Simulation summary

| Compound | Symmetry | System | Method | Remark | Workfunction [eV] | measured |
|---|---|---|---|---|---|---|
| L10 NiCu | P4/mmm | (110) surface, 10.5 Å film | r2SCAN | - | 4.86 | - |
| copper (Cu) | - | (110) slab, 5.1 Å thin film | PBEsol+D3(BJ) | - | 4.56 | work function 4.48 eV (fcc, single crystal, (110) face, photoemission) |
| scandium(III) nitride (ScN) | - | (110)-oriented slab, t ≈ 10 Å, outermost Sc atoms replaced with Ta | revPBE | - | 3.52 | - |
| ScGaAl2P4 (scandium gallium aluminum phosphide) | P4/mmm | (110) slab, 12.9 Å thin film | r2SCAN+rVV10 | - | 4.66 | - |
| costibite cobalt sulfoantimonide(100) surface | - | 7.2 Å thin film | PBE | - | 4.72 | - |
| tetragonal tungsten silicide(101) surface | I4/mmm | 9.0 Å thin film | PBEsol | - | 5.08 | WSi2 (I4/mmm): work function 4.7 eV (approximate mid-value of reported values) |
| MoPt2-type VPt2(010) surface | - | 5.7 Å thin film | PBE | - | 4.31 | - |
| intermetallic RuAl2(110) surface | I4/mmm | 8.8 Å thin film | HSE06 | - | 4.51 | - |
| NbW3S4Se4 | - | nanosheet | PBEsol | - | 5.55 | - |
| GeSSe | P3m1 | nanosheet, 3 ML | LDA | doubtful | 5.82 | - |
| iron palladium (FePd) | P63/mmc | (10-10) slab, 6.9 Å thin film | PBEsol | - | 4.93 | - |
| B27 titanium monosilicide(100) surface | - | 9.8 Å thin film | r2SCAN | - | 2.96 | - |
| PtNi4 | C2/m | (100) surface, 10.8 Å film | RPBE | - | 4.44 | - |
| intermetallic Pt3Au2Cu | - | (100)-oriented slab, roughly 9 angstroms thick, using the ordered phase's crystallographic axes, outermost gold atoms replaced by indium | PBE | - | 4.54 | - |
| FeNiB (iron nickel boride) | Ima2 | (010) slab, 10.0 Å thin film | PBEsol | - | 4.03 | - |
| CdCuGe (cadmium copper germanide) | Ima2 | (010) slab, 12.7 Å thin film | PBE | - | 4.18 | - |
| HfTiNbN3 (hafnium titanium niobium nitride) | Imm2 | (010) slab, 6.5 Å thin film | r2SCAN | - | 2.39 | - |
| intermetallic Ta2W2Mo(010) surface | Cm | 6.7 Å thin film | r2SCAN+rVV10 | - | 4.91 | - |
| indium(II) sulfide (InS) | Pnnm | (010) slab, 21.4 Å thin film | PBE | - | 4.44 | - |
| NbGeSb(100) surface | P4/nmm | 5.5 Å thin film | PBE | - | 4.36 | - |
| CoNi2Si6 (cobalt nickel silicide) | P-3m1 | (11-20) slab, 7.5 Å thin film | PBE | - | 4.74 | - |
| intermetallic LiAg2(0001) surface | P-3m1 | 6.8 Å thin film | RPBE | - | 3.97 | - |
| VWGe2Si2(110) surface | P4/mmm | 9.1 Å thin film | r2SCAN | - | 4.22 | - |
| Cu2HfP2 (copper hafnium phosphide) | P-3m1 | (10-11) slab, 8.6 Å thin film | r2SCAN | - | 5.35 | - |
| cobalt metal (Co) | Fm-3m | (110) slab, 8.7 Å thin film | PBE | - | 4.45 | Co (fcc, Fm-3m): work function 5 eV |
| PdTeSe | P3m1 | (11-20) surface, 5.9 Å film | r2SCAN | - | 5.13 | - |
| TiGeSi | C2/c | (001) surface, 10.9 Å film | r2SCAN | - | 3.96 | - |
| LaCoAl4 | Pmma | (001) surface, 20.8 Å film | PBEsol | - | 3.20 | - |
| elemental tantalum (Ta) | - | (001)-oriented slab, t ≈ 10 Å, outermost Ta atoms replaced with Fe | PBEsol | - | 4.34 | - |
| barium silicide (BaSi2) | P6/mmm | (11-20) slab, 6.1 Å thin film | PBEsol | - | 3.25 | - |
| Ni3IrGe2Si2(100) surface | I4mm | 6.9 Å thin film | r2SCAN | - | 4.77 | - |
| intermetallic CoAgAl2(110) surface | P4/mmm | 6.0 Å thin film | PBEsol | - | 4.78 | - |